Simulation summary

PET-OMat-S (machine-learned potential) gives neutral Se on the Te site (Se_{Te}) in ordered Mg0.5Zn0.5Se0.5Te0.5 in R3m, rhombohedral (28-atom cell, chemical potentials of the pure elements) a defect formation energy of -0.84 eV.
PET-OMAD-S (machine-learned potential) gives the (10-11) facet of Cu2HfP2 in P-3m1, trigonal (d_slab = 8.6 Å) a surface energy of 1.74 J/m².
MS1 predicts that the (110) facet of VWMoRu in F-43m, cubic (d_slab = 4.3 Å) has a work function of 4.48 eV.
HSE06 predicts that a neutral vacant Au site (Va_{Au}) in PdAu2Zn2 in R-3m, rhombohedral (35-atom cell, chemical potentials of the pure elements) (remark: doubtful: it includes the strain energy of another functional's geometry) has a defect formation energy of 0.58 eV.
GW (G₀W₀@HSE06) gives Bi replacing In (Bi_{In}) (site 1 of 2) in bixbyite In2O3 (substituted fraction x = 1/16) a computed widest gap near the Fermi level of 2.645 eV and a computed gap between filled and empty levels of 2.645 eV. Measurements on undoped In2O3 (bixbyite, Ia-3) find an optical gap of 3.71 eV.
r2SCAN predicts that a neutral vacant Ge site (Va_{Ge}) (3-fold site) in Ge2SbSe3 in P-1, triclinic (36-atom cell, chemical potentials of the pure elements) (remark: doubtful: it includes the strain energy of another functional's geometry) has a defect formation energy of 0.81 eV.
PBEsol predicts that ordered Ga0.2Al0.8P0.4Sb0.6 in Cm, monoclinic (remark: without LO-TO splitting) has a top optical phonon of 407 cm⁻¹.
r2SCAN gives a neutral vacant Zr site (Va_{Zr}) (5-fold site) in Zr2Ti5NiSi8 in Pm, monoclinic (32-site supercell) a mean outward shift of the defect site's first shell of neighbours of -0.177 Å and a largest shift of a host atom of 0.258 Å.
PBEsol+DMFT gives a slab model of the (100) surface of TiMn2Ga3 (~8 Å slab cut parallel to {110} of the tetragonal parent structure, with Al occupying the outermost Ga sites) a computed band gap of 0.00 eV.
HSE06 gives the (100) surface of SrPt2GaAl in I-4m2 (8.4 Å film) a density of states within about 0.2 eV of the Fermi level of 0.361 states/eV per atom.
LDA gives Se replacing As (Se_{As}) (site 4 of 4) in In3Ga3As4Sb2 in Pm, monoclinic (substituted fraction x = 1/8) (remark: doubtful) a substitution energy of -0.12 eV.
HSE06 predicts that Tl replacing In (Tl_{In}) (site 1 of 2) in monoclinic InVO4 in C2/m, monoclinic (substituted fraction x = 1/4) has a computed widest gap near the Fermi level of 4.180 eV and a computed gap between filled and empty levels of 4.180 eV.
r2SCAN+SOC predicts that the (110) surface of ScAuAgGa in F-43m (4.6 Å film) (remark: doubtful: it includes the strain energy of another functional's geometry) has a surface energy of 1.07 J/m².
HSE06 predicts that Be6Cd2Zn4Te11Br in Cm (close pair) has a computed widest gap near the Fermi level of 0.405 eV, a computed gap between filled and empty levels of 0.169 eV and a largest spin moment on one atom of 0.001 μB.
PBEsol predicts that neutral Ga on the Sc site (Ga_{Sc}) (next to 4 Cu, 1 Ga, 3 Ru and 6 Sc) in Sc4RuCu2Ga in R-3m, rhombohedral (32-atom cell, chemical potentials of the pure elements) has a defect formation energy of 0.48 eV.
TM predicts that Pb replacing Y (Pb_{Y}) in 3R delafossite YCuO2 (substituted fraction x = 1/7) (remark: doubtful: it includes the strain energy of another functional's geometry) has a substitution energy of 6.96 eV.
r2SCAN gives Ir8Ag5Rh in Amm2, orthorhombic an energy of formation of 0.25 eV per atom.
PBEsol predicts that Ba4SrInGa5 in P-6m2, hexagonal has a density of states within about 0.4 eV of the Fermi level of 0.594 states/eV per atom.
r2SCAN gives LiLaC2O6 in C2/c, monoclinic a lattice constant a of 10.18 Å, a lattice constant b of 7.872 Å and a lattice constant c of 6.885 Å.
PBEsol gives Rh5Sn in Cmmm, orthorhombic a density of states within about 0.4 eV of the Fermi level of 1.173 states/eV per atom.
PBEsol+DMFT gives neutral S on the Se site (S_{Se}) (next to 3 Mo) in NbMo3S4Se4 in P-6m2, hexagonal (36-site supercell) a largest lasting moment of a d shell in the paramagnet of 0.222 μB and a largest instantaneous moment of a d shell of 1.747 μB.
LDA gives neutral In on the Co site (In_{Co}) in InCoSb in F-43m, cubic (24-site supercell) a density of states within about 0.4 eV of the Fermi level of 0.493 states/eV per atom.
MACE-MPA-0 (machine-learned potential) predicts that a neutral Pd vacancy in TaRuPtPd in Pmmm (32-atom cell, from the pure elements) has a defect formation energy of 2.21 eV.
r2SCAN gives VCuAu in Ama2 a density of states within about 0.4 eV of the Fermi level of 0.763 states/eV per atom.
PBEsol gives ordered TlO3Br0.5Cl0.5 in R3m, rhombohedral an elastic constant C33 of 16.82 GPa, an elastic constant C44 of 10.09 GPa, a highest zone-centre vibration of the computed cell of 903.0 cm⁻¹, an energy of mixing from TlO3Cl and TlO3Br in the R3m structure of 4.366 meV/atom, a Poisson's ratio (Hill average) of 0.277 and a longitudinal speed of sound in a polycrystal of 2.324 km/s.
PET-OMAD-S (machine-learned potential) gives Sr2Ag2PBi in P3m1, trigonal a volume of 25.9 Å³ per atom.
r2SCAN+rVV10 predicts that the (101) facet of Sr3Co2O4Cl2 in I4/mmm, tetragonal (d_slab = 7.6 Å) has a density of states within about 0.2 eV of the Fermi level of 0.070 states/eV per atom and a largest spin moment on one atom of 2.396 μB.
r2SCAN gives a neutral Ni vacancy (4-fold site) in Sr2RhNi3Sb4 in P-4m2 (30-atom cell) a mean outward shift of the defect site's first shell of neighbours of 0.067 Å and a largest shift of a host atom of 0.119 Å.
r2SCAN predicts that an ultrathin sheet of ZrSnTe3S has a density of states within about 0.4 eV of the Fermi level of 0.224 states/eV per atom.
rev-vdW-DF2 gives SnClI in Pnma, orthorhombic a computed widest gap near the Fermi level of 2.317 eV and a computed gap between filled and empty levels of 2.317 eV.
r2SCAN+D3(BJ) predicts that a neutral vacant Se site (Va_{Se}) (site 2 of 3) in WMo2S3Se3 in P3m1, trigonal (36-atom cell, chemical potentials of the pure elements) has a defect formation energy of 2.94 eV.
HSE06 predicts that Sb replacing Cd (Sb_{Cd}) (site 3 of 4) in MgCd2STe2 in Cm, monoclinic (substituted fraction x = 1/12) has a computed widest gap near the Fermi level of 0.583 eV, a computed gap between filled and empty levels of 0.583 eV, a net spin moment of the cell of 1 μB and a largest spin moment on one atom of 0.400 μB.